Calculated properties

formula & symmetry & system & method & remark & result \\
\hline
In-doped MgZnO$_{2}$ (Pmc2₁), 12.5% In_Mg, 2.6×10²¹ cm⁻³ & - & ordered alloy, periodic array of neutral dopants, at the undoped r2SCAN lattice, no spin-orbit coupling & TASK on r2SCAN geometries & not checked against measurements & shift of the lowest split CBM level upon doping -0.734 eV; spectral weight of the lowest CBM-derived level 89 %; energy of the second-lowest split conduction-band-edge level in the doped crystal relative to the undoped edge 2.455 eV; spectral weight of the second-lowest level of the split conduction band edge 9 % \\
amorphous In-Ga-Zn-O (In:Ga:Zn = 4:1:1) & - & Zn atom (neighbours O at 1.91, 2.02, 2.16 and 2.16 Å; H at 1.73 Å; nearest metal In at 2.98 Å; 1.73 Å from the defect) at an O vacancy with one H 3.6 Å away (charge -1; as H on metal; the missing O was bonded to 2 In, 1 Ga and 1 Zn; the metals nearest to the vacant site are Zn at 1.8 Å, In at 1.8 Å, Zn at 2.5 Å, In at 2.7 Å and In at 3.5 Å) & LAK ΔSCF on r2SCAN geometries & not checked against measurements; a learned potential made the glass; it may ionize in a larger cell; metals trap two of the electrons, and in HSE06 such forms are almost never as stable as charge +1; without the cell's charged background, about 0.2 eV higher per unit of positive charge & zinc 2p core-level binding energy minus its mean value in the film without defects 0.02 eV \\
S on Si's site near the interface of pseudomorphic Si0.75Ge0.25 on Si(001) & - & 2.1 Å into the Si0.75Ge0.25 from interface 1, at a site bonded to 4 Si & hybrid DFT (HSE06) & one site in one model & net magnetic moment (spin only) in charge state 0 0.00 μ_B; nearest-neighbor distance of the S atom, to Si, charge state 0 2.406 Å; net atomic charge on the S atom from IAO population analysis, charge state 0 -0.18 e \\
pristine copper (100) substrate & - & C atom (bonded to 2 H and 2 C; one of 2 alike) of intact adsorbed Ru(EtCp)2, coverage 0.99 per nm² & RPBE ΔSCF on r2SCAN+rVV10 geometries & not checked against measurements; partly dissociated, with a bond stretched by over 18% & core-level C 1s binding-energy shift (relative to C bonded to 2 H and 2 C in gaseous Ru(EtCp)2, after adding the adsorbate-free surface's work function) -0.86 eV \\
4H-SiC(000-1) slab whose top-layer C atoms are each capped with a single H & - & etch step (*Si)3CH + CF3(g) → (*Si)3C• + CHF3(g) (CF3• taking H), 0.98 nm² cell & transition-state theory on HSE06-D3(BJ)//r2SCAN+rVV10 with a ωB97M-V cluster correction & r2SCAN+rVV10 missed its lab check on barriers; on the hexagonally stacked one of this polytype's two terraces; semilocal DFT tends to lower or remove radicals' barriers & log₁₀ of the barrier-crossing rate (s⁻¹ per free site) from the gas phase at 25 °C and 1 Torr 1.4; log₁₀ of the barrier-crossing rate (s⁻¹ per free site) from the gas phase at 250 °C and 1 Torr 1.9; log₁₀ of the barrier-crossing rate (s⁻¹ per free site) from the gas phase at 600 °C and 1 Torr 2.4; log base 10 of the per-second reaction rate constant of the adsorbed species at 25 °C 9.2; log base 10 of the per-second reaction rate constant of the adsorbed species at 250 °C 10.5 \\
monoclinic HfO2 & P21/c & N on O's site next to interstitial Li, charge -1, spin 1/2, on the O site with 4 Hf at a mean 2.20 Å, about C1 symmetry, nucleus: Hf with 7 O at 2.04 to 2.26 Å, 5.76 Å from the atom with the most spin & DD-PBE0 on HSE06 geometries & hardly checked against measurements for such a metal; this charge is never the stable one; the orbital term is left out, and may be large; the isotropic part lacks core polarization & ¹⁷⁷Hf isotropic hyperfine parameter a$_{iso}$ 16.5 MHz; ¹⁷⁷Hf dipolar HFC A$_{dip}$ (A∥ = A$_{iso}$ + 2A_dip) -0.55 MHz \\
Al$_{3}$Li & #221 & nearest-neighbor O$_{\mathrm{i}}$–V$_{\mathrm{Li}}$ pair & DFT (r2SCAN) & probably only metastable against splitting into two defects & point-defect relaxation volume from a 216-site supercell calculation 3.0 Å3; nearest defect atom–Al distance 1.80 Å; d(O–vac) 1.74 Å; Q$_{Bader}$(O), defect atom -1.87 e \\
rhombohedral BaTiO3 & R3m & interstitial Pt, in the growth that favours it most, with chemical potentials relative to the elements of 0 eV for Pt & r2SCAN with HSE06 band edges & a lower state may be missing; not checked against measurements & ΔE$_{f}$(q = +4) with the Fermi energy at the VBM -1.60 eV; ΔE$_{f}$(q = +3) with the Fermi energy at the VBM -0.88 eV; ΔE$_{f}$(q = +2) with the Fermi energy at the VBM 0.15 eV; midgap formation energy 4.11 eV \\
Al(CH$_{3}$)$_{2}$Cl* → Al(CH$_{3}$)$_{2}$* + Cl* on Al/Ir-terminated IrAl(110) with 2.9 preadsorbed CH$_{2}$CHCH$_{2}$ per nm² & - & 1.02 nm² cell & rev-vdW-DF2 & the layer rearranges into a higher form than its reference, and a lower one may exist & TS Al···Cl distance (bond cleavage) 2.76 Å; imaginary frequency of the transition state (magnitude, rigid slab) 74 cm-1; q$_{Bader}$(ads) at the TS 0.24 e; ZPE(TS) − ZPE(reactant state) -0.02 eV \\
gas-phase ligand-exchange reaction IrHF$_{5}$ + SiH$_{4}$ → IrH$_{2}$F$_{4}$ + SiH$_{3}$F & - & - & CCSD(T)//ωB97X-D3(BJ) & not checked against measurements; a species has a lower, rearranged form; strong spin-orbit coupling is left out & enthalpy of reaction at 298 K -287.9 kJ/mol \\
a-HfO$_{2}$ between two Ti$_{3}$AlC(001) contacts & - & Al atom (bonded to 1 O at 1.90 Å and 7 Ti at 2.61 to 3.11 Å; 3.2 Å from the defect's centre; in the electrode's outer plane) at Al on Hf's site (2.9 Å into the amorphous HfO2 from the electrode's outer plane) in a stack & LAK ΔSCF on r2SCAN geometries & atoms' shifts narrowly missed their lab check; one small model of the interface; includes a wider rearrangement of the stack; the stack's own moments are left out & Al 2p BE (vs. E$_{F}$, calibrated to one measured line) 72.53 eV \\
Si$_{2}$CN$_{4}$ & #41 & Co$_{\mathrm{i}}$, with the pure elements as reservoirs & hybrid DFT (HSE06) & a lower state may be missing; a hybrid suits this metal reservoir poorly; not checked against measurements & midgap formation energy 1.67 eV; most stable charge state with the Fermi level at midgap 1 e; ΔE$_{f}$(q = +2) with the Fermi energy at the VBM -2.96 eV; ΔE$_{f}$(q = +1) with the Fermi energy at the VBM -1.22 eV; ΔE$_{f}$(q = 0) with the Fermi energy at the VBM 2.41 eV; ΔE$_{f}$(q = -1) with the Fermi energy at the VBM 6.27 eV \\
amorphous phase of Si$_{4}$O$_{5}$N$_{2}$ & - & reaction Si-O + HBr → Si-Br + H-O of one molecule with one Si-O bond, at one 1.61 Å bond picked as typical, with the attacked Si bonded to 3 O and 1 N, and the leaving O to 2 Si at an angle of 149° to the bond & r2SCAN on r2SCAN+rVV10 geometries & barely checked against measurements; a learned potential made the glass; probably about 0.2 eV too low, to judge by coupled cluster on molecules; the attacked bond doesn't fully break & TS energy (relative to the isolated molecule and bare glass) 2.56 eV; barrier to reaction from the molecule's energetically most favourable state beside the bond 0.67 eV \\
Te-substituted GaAlAs$_{2}$ (P-4m2, 6.25% of the As sublattice, dopant concentration 1.4×10²¹ cm⁻³) & - & ordered alloy, periodic array of neutral dopants, at the undoped r2SCAN lattice, no spin-orbit coupling & LAK on r2SCAN geometries & not checked against measurements & cell volume times rms matrix element of the dopant potential between conduction states separated by 1.11 Å⁻¹ and lying 0.00 eV from the band edge 14 eV Å³ \\
non-crystalline InGaZnO$_{4}$ formed by cooling at 3 kelvin per picosecond & - & Ga atom (bonded to 4 O; 3.30 Å from the defect) at an O vacancy holding two H (charge +2; as one H on metal and a hydroxyl; the missing O was bonded to 2 In and 2 Zn; nearest metals In at 2.1 Å, In at 2.1 Å, Zn at 2.2 Å, Zn at 2.5 Å and Ga at 3.4 Å) & LAK on r2SCAN geometries & such values missed their lab check; a learned potential made the glass & gallium-71 quadrupolar coupling C_Q 11.4 MHz \\
ruthenium(0001) carrying a quarter monolayer of oxygen in hcp hollows, (2×2) & - & band of the torsion of CH3 bonded to N (3 modes per cell) at the reacting site after the step Hf(NMe2)4 → Hf(NMe2)3* + NMe2*, 1.0 nm² cell & r2SCAN+rVV10 & not checked against measurements; the product may have lower forms & surface-normal component of the infrared intensity per cell 3.9 km/mol \\